Computed values

When BiO2 (C2/c, no. 15) is calculated with r²SCAN, the density is 9.34 g/cm³, the energy above competing phases is -1 meV/atom and the cohesive energy is 3.75 eV/atom.

We ran r²SCAN on Np2Co3Si (P63/mmc, no. 194) and found that its density is 13.17 g/cm³, its energy above competing phases is -49 meV/atom, its cohesive energy is 4.94 eV/atom and its states at Fermi level is 0.50 per eV per atom.

We ran r²SCAN on LiAs (P21/c, no. 14) and found that its density is 3.76 g/cm³, its energy above competing phases is -9 meV/atom and its cohesive energy is 2.80 eV/atom. Experiment gives it a density of 3.77 g/cm³ (monoclinic, X-ray).

We ran r²SCAN on TaWB2 (P63/mmc, no. 194) and found that its density is 13.07 g/cm³, its energy above competing phases is 670 meV/atom, its cohesive energy is 7.05 eV/atom and its states at Fermi level is 0.43 per eV per atom.

We ran PBE on NbSiP (P4/nmm, no. 129) and found that its density is 5.51 g/cm³, its energy above competing phases is -3 meV/atom, its cohesive energy is 5.70 eV/atom and its states at Fermi level is 0.24 per eV per atom.

When Fe2O3 (P42/ncm) is calculated with r2SCAN+U, the density is 3.31 g/cm³ and the energy above competing phases is 230 meV/atom. As measured, Fe2O3 (R-3c) has a density of 5.1 g/cm³ (293 K).

We ran r²SCAN on Ba2MnIF5 (Immm, no. 71) and found that its density is 5.07 g/cm³ and its cohesive energy is 4.85 eV/atom.

When CaRhGe (P4/nmm) is calculated with r²SCAN, the density is 5.91 g/cm³, the energy above competing phases is 13 meV/atom, the cohesive energy is 4.62 eV/atom and the states at Fermi level is 0.48 per eV per atom.

We ran r²SCAN on Cr6ZnSi (Pm-3, no. 200) and found that its density is 6.53 g/cm³, its energy above competing phases is 150 meV/atom, its cohesive energy is 3.33 eV/atom and its states at Fermi level is 0.63 per eV per atom.

When Cs2SbBrCl4 (I4mm, no. 107) is calculated with r2SCAN+rVV10, the density is 3.61 g/cm³, the energy above competing phases is 24 meV/atom and the cohesive energy is 3.06 eV/atom.

When zircon-type LuPO4 (I41/amd, no. 141) is calculated with r²SCAN, the density is 6.52 g/cm³, the energy above competing phases is -177 meV/atom and the cohesive energy is 6.44 eV/atom. As measured, it has a density of 6.53 g/cm³.

We ran PBE on Mn2OS (P-4m2, no. 115) and found that its density is 4.21 g/cm³, its energy above competing phases is 2 meV/atom and its cohesive energy is 4.51 eV/atom.

When NiPS (P2/c, no. 13) is calculated with r²SCAN, the density is 4.33 g/cm³, the energy above competing phases is 31 meV/atom and the cohesive energy is 4.09 eV/atom.

When Na3TaSe4 (I-43m, no. 217) is calculated with PBE, the density is 4.40 g/cm³, the energy above competing phases is -55 meV/atom and the cohesive energy is 3.71 eV/atom.

When NaCuTe (F-43m, no. 216) is calculated with r²SCAN, the density is 5.48 g/cm³, the energy above competing phases is 107 meV/atom and the cohesive energy is 2.92 eV/atom.

We ran r2SCAN+U on CsVO2 (Pnma, no. 62) and found that its density is 4.62 g/cm³.

We ran PBE on Sc2Fe (I4/mcm, no. 140) and found that its density is 4.27 g/cm³, its energy above competing phases is 59 meV/atom, its cohesive energy is 4.46 eV/atom and its states at Fermi level is 1.33 per eV per atom.

When Cs2Li2TiTe4 (P42/mcm, no. 132) is calculated with PBE, the density is 4.08 g/cm³, the energy above competing phases is -31 meV/atom and the cohesive energy is 3.20 eV/atom.

When Mn2TiSn (Fm-3m) is calculated with r2SCAN+rVV10, the density is 7.18 g/cm³, the energy above competing phases is -43 meV/atom, the cohesive energy is 4.08 eV/atom and the states at Fermi level is 0.62 per eV per atom.

We ran r²SCAN on Nb3Si (Cmmm, no. 65) and found that its density is 7.53 g/cm³, its energy above competing phases is 272 meV/atom, its cohesive energy is 6.21 eV/atom and its states at Fermi level is 0.73 per eV per atom. When Nb3Si (Ni3P type) is measured, the density is 7.3 g/cm³.

When Eu2Ti2O5S2 (I4/mmm, no. 139) is calculated with r²SCAN, the density is 5.36 g/cm³, the energy above competing phases is 25 meV/atom, the cohesive energy is 6.00 eV/atom and the states at Fermi level is 0.36 per eV per atom.

We ran r²SCAN on URhPtGaSi (P4/nmm, no. 129) and found that its density is 11.84 g/cm³, its energy above competing phases is 106 meV/atom, its cohesive energy is 5.65 eV/atom and its states at Fermi level is 0.60 per eV per atom.

When Na2Mn3O4 (C2/m, no. 12) is calculated with r2SCAN+rVV10, the density is 3.89 g/cm³, the energy above competing phases is 136 meV/atom and the cohesive energy is 4.42 eV/atom.

We ran PBE on Mn4OS3 (R3m, no. 160) and found that its density is 3.47 g/cm³ and its cohesive energy is 4.27 eV/atom.

When tetragonal SrCuO2 is calculated with r2SCAN+rVV10, the density is 5.85 g/cm³, the energy above competing phases is -6 meV/atom and the cohesive energy is 4.93 eV/atom. Experimentally, SrCuO2 (Cmcm) has a density of 5.32 g/cm³ (single crystal, X-ray density).

When Yb3Fe5O12 (Ia-3d, no. 230) is calculated with r2SCAN+U, the density is 7.08 g/cm³ and the energy above competing phases is -1 meV/atom. As measured, it has a density of 7.06 g/cm³ (garnet, X-ray density).

We ran PBE on LaRe2Si2 (Imma, no. 74) and found that its density is 10.11 g/cm³, its energy above competing phases is -31 meV/atom, its cohesive energy is 6.34 eV/atom and its states at Fermi level is 0.36 per eV per atom. Measurements on it find a density of 10.42 g/cm³ (single crystal, X-ray density, X-ray diffraction).

We ran r2SCAN+rVV10 on Cs2Nb3Tc3S6 (P-6) and found that its density is 5.16 g/cm³ and its cohesive energy is 5.38 eV/atom.

We ran r2SCAN+U on KNiCoF6 (Cccm, no. 66) and found that its density is 3.73 g/cm³ and its energy above competing phases is 37 meV/atom.

When rhombohedral Bi2Se3 (R-3m) is calculated with PBE, the density is 6.77 g/cm³, the energy above competing phases is -75 meV/atom and the cohesive energy is 2.98 eV/atom. Measurements on it find a density of 7.4 g/cm³ (trigonal) and a cohesive energy of 2.62 eV per atom (heats of formation).

We ran r²SCAN on LaRhAs (P63/mmc, no. 194) and found that its density is 7.96 g/cm³, its energy above competing phases is 24 meV/atom, its cohesive energy is 5.34 eV/atom and its states at Fermi level is 0.97 per eV per atom.

We ran PBE+U on Ac2NiMnO6 (R-3, no. 148) and found that its density is 8.77 g/cm³.